DFT results

| formula | symmetry | method | remark | energy per atom referenced to the WC-type structure [meV/atom] |
|---|---|---|---|---|
| TiN | P63/mmc | MS2 | doubtful: it includes the strain energy of another functional's geometry | -107.5 |
| WC | Fm-3m | RPA@r2SCAN | - | 460.1 |